First-principles data

r2SCAN on r2SCAN+rVV10 geometries gives a surface N atom (bonded to 2 Si, and to C of the adsorbate; 0.4 Å below the adsorbate-free surface's top heavy atom) beside intact adsorbed CO on bare β-Si3N4(0001) (coverage 0.67 per nm²) (remark: the surface is metastable, as it has a lower form) a ground-state partial charge on N from Bader analysis of -1.91 e.
r2SCAN on r2SCAN+rVV10 geometries predicts that an N atom (in C7H13HfN2; bonded to 2 H and Hf; accepting an H bond from O) of the adsorbed product of the step O-Hf(C5H5)(NMe2)2* + NH3 → O-Hf(C5H5)(NH2)(NMe2)* + HNMe2 (earlier: HfCp(NMe2)3 binds at O-H and loses NMe2 as HNMe2) on low-cristobalite SiO2 (101) facet terminated by single silanols at 4.9/nm² (surface coverage 0.61 nm⁻²) (remark: the product may have lower forms) has a ground-state partial charge on N from Bader analysis of -1.40 e, a Q_Bader of N (final state, incl. core-hole charge) of -1.32 e and a Bader electrons gained by the adsorbate upon core-hole creation (overestimates the charge transfer) of 0.15.
r²SCAN predicts that Sn on Al's site in wurtzite AlN [P63mc] (charge -1) has a q_Bader(N) averaged over 3 atoms 4.8 Å from the defect center of -2.39 e.